{"formula": "β-Si3N4(0001) termination carrying 6.0 NH2 + 6.0 NH per nm²", "case": "N atom (in ClH7HfN3Si; bonded to H, Si and Hf) of the adsorbed product of the step Hf-N-H* + SiH2Cl2 → Hf-N-SiH2Cl* + HCl (earlier: HfCl4 binds at N-H and loses Cl as HCl, then NH3 replaces the grafted group's Cl with NH2, releasing HCl (three times)), coverage 0.67 per nm²", "xc": "r2SCAN on r2SCAN+rVV10 geometries", "remark": "the product may have lower forms", "N Bader charge (ground state) [e]": -1.75, "Bader charge on N in the core-hole state, including the charge of the hole [e]": -1.45, "adsorbate Bader electron gain in the core-hole state (overstates charge transfer)": 0.20}
{"formula": "hydroxylated α-cristobalite SiO2(101) (single silanols, 4.9 OH/nm²)", "case": "N atom (bonded to 2 C and Al; accepting an H bond from O; one of 2 alike) of intact adsorbed Al(NMe2)3, coverage 0.61 per nm²", "xc": "r2SCAN on r2SCAN+rVV10 geometries", "remark": "at best metastable, as a reacted form is lower", "N Bader charge (ground state) [e]": -1.43, "Bader charge on N in the core-hole state, including the charge of the hole [e]": -1.27, "adsorbate Bader electron gain in the core-hole state (overstates charge transfer)": 0.12, "range of initial-state N 1s core-level shifts among like atoms (max − min) [eV]": 0.07}
{"formula": "Ru(0001) slab with H adatoms in threefold fcc sites at full monolayer coverage", "case": "N atom (in C9H24NO3Si, which has no bond to the surface; bonded to 3 H and C; donating an H bond to O) of reacted (3-aminopropyl)triethoxysilane (turned into C9H24NO3Si (with H from the slab, with no bond to the surface)), coverage 0.63 per nm²", "xc": "r2SCAN on r2SCAN+rVV10 geometries", "remark": "other products may be lower", "N Bader charge (ground state) [e]": -1.25}
{"formula": "wurtzite GaN", "sg": "P63mc", "case": "Mg on Ga's site, charge -1", "xc": "DFT-r2SCAN", "mean Bader charge on 4 N atoms at 2.0 Å from the defect centre [e]": -1.72, "mean Bader charge on 11 Ga atoms at 3.2 Å from the defect centre [e]": 1.61}
{"formula": "bare (-111) surface of monoclinic HfO2", "case": "N atom (in C2H6N; bonded to 2 C, and to Hf of the surface) of reacted SiMe2(NMe2)2 (split into C4H12NSi (on Hf and O) and C2H6N (on Hf)), coverage 0.76 per nm²", "xc": "r2SCAN on r2SCAN+rVV10 geometries", "remark": "other products may be lower", "N Bader charge (ground state) [e]": -1.25, "Bader charge on N in the core-hole state, including the charge of the hole [e]": -1.20, "adsorbate Bader electron gain in the core-hole state (overstates charge transfer)": 0.29}
{"formula": "AlN(0001), with NH2 on three in four of the top Al atoms and NH3 on the rest", "case": "surface N atom (bonded to 2 H and Al, and to Hf of the adsorbate; donating 2 H bonds to N; 0.1 Å below the adsorbate-free surface's top heavy atom; one of 3 alike) beside intact adsorbed HfCl4, coverage 1.00 per nm²", "xc": "r2SCAN on r2SCAN+rVV10 geometries", "remark": "the slab has an unscreened polarization field", "N Bader charge (ground state) [e]": -1.58, "Bader charge on N in the core-hole state, including the charge of the hole [e]": -1.41, "range of initial-state N 1s core-level shifts among like atoms (max − min) [eV]": 0.20}
{"formula": "bare TiN(100)", "case": "N atom (in C6H18HfN3; bonded to 2 C and Hf, and to Ti of the surface; one of 2 alike) of the adsorbed product of the step Hf(NMe2)4 → Hf(NMe2)3* + NMe2*, coverage 0.86 per nm²", "xc": "r2SCAN on r2SCAN+rVV10 geometries", "remark": "the program warned about the relaxation's electronic state; the product may have lower forms; the hole is probably overscreened in this small cell", "Bader charge on N in the core-hole state, including the charge of the hole [e]": -1.22, "adsorbate Bader electron gain in the core-hole state (overstates charge transfer)": 0.64}